Computed values

## amorphous Ta2O5 with 4.7 OH per nm², bis(ethylcyclopentadienyl)ruthenium adsorbed on a full inhibitor layer of ethanol (bound by EtOH + OH* → C2H5O* + H2O; 4.7 per nm²), 1.27 nm² cell
transition-state theory on rev-vdW-DF2//r2SCAN+rVV10 results
remark: not checked against measurements; one patch of a glass that a learned potential made; the slab has a lower form; with estimated vibrations
log10[k_des,mol (s⁻¹)] at 150 °C: 12.9

## AlN(0001) fully covered by NH₂ and NH₃ in a 3:1 ratio, one per top Al site, tetrakis(dimethylamido)hafnium adsorbed, 1.00 nm² of surface per supercell
transition-state theory on r2SCAN+rVV10 results
remark: not checked against measurements; the polar slab has an unscreened field
log10[k_des,mol (s⁻¹)] at 150 °C: 11.8

## bare Cu(111), tetrakis(dimethylamido)hafnium adsorbed on a full inhibitor layer of butyl(dimethylamino)dimethylsilane (bound by SiMe2(nBu)(NMe2) → SiC8H20N* + ½ H2; 1.3 per nm²), less one molecule per cell,, 1.48 nm² cell
transition-state theory on rev-vdW-DF2//r2SCAN+rVV10 results
remark: not checked against measurements; with estimated vibrations
log10[k_des,mol (s⁻¹)] at 150 °C: 10.9

## Si(110) surface with each topmost Si atom capped by one hydrogen atom, SiHCl3 adsorbed, 1.25 nm² of surface per supercell
transition-state theory on optB88-vdW//r2SCAN+rVV10 results
remark: not checked against measurements
log10[k_des,mol (s⁻¹)] at 150 °C: 12.2
log10[k_des,mol (s⁻¹)] at 250 °C: 12.9

## methylated amorphous SiO2 (a model of SiOCH), with 2.8 Si-CH3 and 1.4 OH per nm², carrying the product of O-H* + Ru(C6H6)(chd) → O-Ru(C6H6)(chd·H)*, H2 adsorbed, 1.45 nm² cell
transition-state theory on optB88-vdW//r2SCAN+rVV10 results
remark: not checked against measurements; one patch of a glass that a learned potential made; the slab may have a lower form
log10[k_des,mol (s⁻¹)] at 150 °C: 12.7
log10[k_des,mol (s⁻¹)] at 250 °C: 12.8
log10[k_des,mol (s⁻¹)] at 350 °C: 12.8
log10[k_des,mol (s⁻¹)] at 450 °C: 12.8

## a-HfO₂ with an OH site density of 6.7 sites/nm², tetrakis(ethylmethylamido)hafnium adsorbed on a full inhibitor layer of acetylacetone (enol) (bound by Hacac + OH* → C5H7O2* + H2O; 3.3 per nm²), less one molecule per cell,, 1.19 nm² of surface per supercell
transition-state theory on rev-vdW-DF2//r2SCAN+rVV10 results
remark: not checked against measurements; crowded by its periodic images; one patch of a glass that a learned potential made; with estimated vibrations
log10[k_des,mol (s⁻¹)] at 150 °C: 12.2

## bare Ru(0001), bis(ethylcyclopentadienyl)ruthenium adsorbed on a full inhibitor layer of hexanethiol (bound by HexSH → C6H13S* + ½ H2; 5.7 per nm²), 1.57 nm² cell
transition-state theory on optB88-vdW//r2SCAN+rVV10 results
remark: not checked against measurements; with estimated vibrations
log10[k_des,mol (s⁻¹)] at 150 °C: 12.7

## clean W(110) surface, bis(ethylcyclopentadienyl)ruthenium adsorbed on a full inhibitor layer of ethanol (bound by EtOH → C2H5O* + ½ H2; 6.7 per nm²), 1.48 nm² of surface per supercell
transition-state theory on rev-vdW-DF2//r2SCAN+rVV10 results
remark: not checked against measurements; with estimated vibrations
log10[k_des,mol (s⁻¹)] at 150 °C: 12.7

## a-Al₂O₃ with an OH site density of 7.2 sites/nm², Mo(CO)6 adsorbed on a full inhibitor layer of aniline (bound by aniline + OH* → C6H6N* + H2O; 4.5 per nm²), 1.11 nm² of surface per supercell
transition-state theory on ωB97M-V//r2SCAN+rVV10 results
remark: not checked against measurements; one patch of a glass that a learned potential made; the slab has a lower form; with estimated vibrations
log10[k_des,mol (s⁻¹)] at 150 °C: 12.9

## amorphous Si3N4 with 4.3 NH2 and 4.3 NH per nm², (cyclopentadienyl)tris(dimethylamido)hafnium adsorbed on a full inhibitor layer of 2,2,6,6-tetramethyl-3,5-heptanedione (enol) (bound by Hthd + NH2* → C11H19O2* + NH3; 1.7 per nm²), 1.16 nm² cell
transition-state theory on ωB97M-V//r2SCAN+rVV10 results
remark: not checked against measurements; one patch of a glass that a learned potential made; the slab has a lower form; with estimated vibrations
log10[k_des,mol (s⁻¹)] at 150 °C: 10.2
log10[k_des,mol (s⁻¹)] at 250 °C: 11.9
log10[k_des,mol (s⁻¹)] at 350 °C: 13.1

## native oxide of Co metal (wurtzite CoO(0001) model, 5.7 bridging OH groups per nm²), H2 adsorbed on a full inhibitor layer of acetylacetone (enol) (bound by Hacac + OH* → C5H7O2* + H2O; 2.8 per nm²), 1.40 nm² of surface per supercell
transition-state theory on optB88-vdW//r2SCAN+rVV10 results
remark: r2SCAN+rVV10 missed its lab check on layers' densities and losses; this method nearly closes the oxide's gap
log10[k_des,mol (s⁻¹)] at 150 °C: 12.9
log10[k_des,mol (s⁻¹)] at 250 °C: 13.0
log10[k_des,mol (s⁻¹)] at 350 °C: 13.1
log10[k_des,mol (s⁻¹)] at 450 °C: 13.1

## Cu₂O(100) with 5.6 bridging OH/nm² (model of native copper oxide), tetrakis(dimethylamido)hafnium adsorbed on a full inhibitor layer of acetylacetone (enol) (bound by Hacac + OH* → C5H7O2* + H2O; 2.8 per nm²), 1.43 nm² of surface per supercell
transition-state theory on HSE06-D3(BJ)//r2SCAN+rVV10 results
remark: not checked against measurements; with estimated vibrations
log10[k_des,mol (s⁻¹)] at 150 °C: 12.6

## bare TiN(100) surface, bis(tert-butylimido)bis(dimethylamido)molybdenum adsorbed on a full inhibitor layer of butylphosphonic acid (bound by BuPO3H2 → PC4H10O3* + ½ H2; 5.6 per nm²), less one molecule per cell,, 1.78 nm² of surface per supercell
transition-state theory on optB88-vdW//r2SCAN+rVV10 results
remark: not checked against measurements; with estimated vibrations
log10[k_des,mol (s⁻¹)] at 150 °C: 8.4
log10[k_des,mol (s⁻¹)] at 250 °C: 10.6
log10[k_des,mol (s⁻¹)] at 350 °C: 12.0

## clean Mo(110) surface, tricarbonyl(trimethylenemethane)ruthenium adsorbed on a full inhibitor layer of bis(dimethylamino)dimethylsilane (bound by SiMe2(NMe2)2 → SiC6H17N2* + ½ H2; 2.0 per nm²), 1.54 nm² of surface per supercell
transition-state theory on optB88-vdW//r2SCAN+rVV10 results
remark: not checked against measurements; it binds more strongly between the inhibitors; with estimated vibrations
log10[k_des,mol (s⁻¹)] at 150 °C: 11.8
log10[k_des,mol (s⁻¹)] at 250 °C: 12.9